Simulation summary

Th2CrN4 in I4/mmm by r2SCAN (remark: the magnetic order is undecided) -> largest atomic moment 1.49 μB, magnetisation 0.00 T, size of the spin polarisation at Fermi level 0.00 %
Co3H2 in P-31c by r2SCAN -> largest atomic moment 1.65 μB, magnetisation 1.61 T, size of the spin polarisation at Fermi level 76 %, lead of parallel spins over the best other order 93 meV per magnetic atom
RuCrSrBaO6 in P6_3mc by r2SCAN -> largest atomic moment 2.06 μB, magnetisation 0.00 T, lead of parallel spins over the best other order -373 meV per magnetic atom
CrGe3 in Cmmm by r2SCAN -> largest atomic moment 3.34 μB, magnetisation 0.02 T, size of the spin polarisation at Fermi level 30 %
NaFe3Ni4Sb4 in P-43m by r2SCAN -> largest atomic moment 3.35 μB, magnetisation 0.70 T, size of the spin polarisation at Fermi level 21 %, lead of parallel spins over the best other order 13 meV per magnetic atom
Fe7Nb2Ta3 in P-3m1 by r2SCAN -> largest atomic moment 2.43 μB, magnetisation 0.00 T, size of the spin polarisation at Fermi level 0.00 %, lead of parallel spins over the best other order -27 meV per magnetic atom
CrTeI in R3m by r2SCAN+rVV10 -> largest atomic moment 3.20 μB, magnetisation 0.00 T, lead of parallel spins over the best other order -1 meV per magnetic atom
V4BO8P in F-43m by r2SCAN+U -> largest atomic moment 2.04 μB, magnetisation 0.00 T, lead of parallel spins over the best other order -487 meV per magnetic atom
CrSiTeO7 in P21/c by r2SCAN+rVV10 (remark: the magnetic order is undecided) -> largest atomic moment 1.68 μB, magnetisation 0.22 T, lead of parallel spins over the best other order 0.0 meV per magnetic atom
V6Ta2La3SrNa4O24 in P1 by r2SCAN (remark: the magnetic order is undecided) -> largest atomic moment 0.99 μB, magnetisation 0.05 T, size of the spin polarisation at Fermi level 47 %, lead of parallel spins over the best other order -5 meV per magnetic atom
Ti11CrGa6 in P-62m by r2SCAN -> largest atomic moment 3.00 μB, magnetisation 0.12 T, size of the spin polarisation at Fermi level 2 %, lead of parallel spins over the best other order 98 meV per magnetic atom
Zr3Cr4Se12 in P3 by r2SCAN+rVV10 (remark: the magnetic order is undecided) -> largest atomic moment 3.00 μB, magnetisation 0.24 T, size of the spin polarisation at Fermi level 97 %, lead of parallel spins over the best other order -2.7 meV per magnetic atom
Al3CO2 in R-3m by r2SCAN+rVV10 (remark: the magnetic order is undecided) -> largest atomic moment 0.04 μB, magnetisation 0.11 T, size of the spin polarisation at Fermi level 25 %
Ga3Cr2Si in Cmcm by r2SCAN -> largest atomic moment 2.31 μB, magnetisation 0.00 T, size of the spin polarisation at Fermi level 0.00 %, lead of parallel spins over the best other order -121 meV per magnetic atom
Li2FeO6P in P2_1/m by r2SCAN+U -> largest atomic moment 3.92 μB, magnetisation 0.00 T, lead of parallel spins over the best other order -41.1 meV per magnetic atom
NiSbO5P in P-1 by r2SCAN+U+rVV10 (remark: the magnetic order is undecided) -> largest atomic moment 1.70 μB, magnetisation 0.24 T, lead of parallel spins over the best other order 0.0 meV per magnetic atom
Mn3TiSc2Si3 in Amm2 by r2SCAN (remark: the magnetic order is undecided) -> largest atomic moment 3.33 μB, magnetisation 0.00 T, size of the spin polarisation at Fermi level 0.00 %, lead of parallel spins over the best other order -4 meV per magnetic atom
Fe8Mo4Dy in I4/mmm by r2SCAN (remark: 4f moments left out) -> largest atomic moment 2.80 μB, magnetisation 1.13 T, size of the spin polarisation at Fermi level 11 %, lead of parallel spins over the best other order 111 meV per magnetic atom
PbRuLa3 in Cmcm by r2SCAN -> largest atomic moment 0.06 μB, magnetisation 0.04 T, size of the spin polarisation at Fermi level 20 %
VCrO5 in P4/n by r2SCAN+U -> largest atomic moment 0.55 μB, magnetisation 0.00 T, lead of parallel spins over the best other order -31 meV per magnetic atom
Ni3Si4O12 in P-1 by r2SCAN+U+rVV10 -> largest atomic moment 1.73 μB, magnetisation 0.00 T, lead of parallel spins over the best other order -12 meV per magnetic atom
MnSbO4 in I4_1md by r2SCAN -> largest atomic moment 3.42 μB, magnetisation 0.71 T, size of the spin polarisation at Fermi level 100 %, lead of parallel spins over the best other order 55.6 meV per magnetic atom
ZrCo3O5 in Pc by r2SCAN+U -> largest atomic moment 2.47 μB, magnetisation 0.00 T, lead of parallel spins over the best other order -57 meV per magnetic atom
Mn2GeTaSe6 in P21/m by r2SCAN+rVV10 (remark: the magnetic order is undecided) -> largest atomic moment 4.13 μB, magnetisation 0.22 T, size of the spin polarisation at Fermi level 18 %, lead of parallel spins over the best other order -6 meV per magnetic atom
Co2RhSb3 in P2/m by r2SCAN+rVV10 -> largest atomic moment 1.98 μB, magnetisation 0.29 T, size of the spin polarisation at Fermi level 24 %
CoReTi2 in Fm-3m by r2SCAN -> largest atomic moment 1.10 μB, magnetisation 0.00 T, size of the spin polarisation at Fermi level 0.00 %, lead of parallel spins over the best other order -26 meV per magnetic atom
FeAs2 in Pnnm by r2SCAN -> largest atomic moment 0.82 μB, magnetisation 0.00 T, size of the spin polarisation at Fermi level 0.00 %, lead of parallel spins over the best other order -95.6 meV per magnetic atom
TaRu3TiSr6O18 in R3 by r2SCAN -> largest atomic moment 1.46 μB, magnetisation 0.00 T, lead of parallel spins over the best other order -46 meV per magnetic atom
Mn2SiTe4 in Pnma by r2SCAN+rVV10 (remark: the magnetic order is undecided) -> largest atomic moment 4.40 μB, magnetisation 0.00 T, lead of parallel spins over the best other order -61 meV per magnetic atom
Fe2NiB2N2Se2S in Pc by r2SCAN (remark: the magnetic order is undecided) -> largest atomic moment 2.90 μB, magnetisation 0.00 T, size of the spin polarisation at Fermi level 0.00 %, lead of parallel spins over the best other order -113 meV per magnetic atom
FeSc2TaS6 in P3m1 by r2SCAN+rVV10 -> largest atomic moment 3.56 μB, magnetisation 0.00 T, size of the spin polarisation at Fermi level 0.00 %, lead of parallel spins over the best other order -20 meV per magnetic atom
MoMnCo2B2 in P21/m by r2SCAN -> largest atomic moment 3.09 μB, magnetisation 0.00 T, size of the spin polarisation at Fermi level 0.00 %, lead of parallel spins over the best other order -104 meV per magnetic atom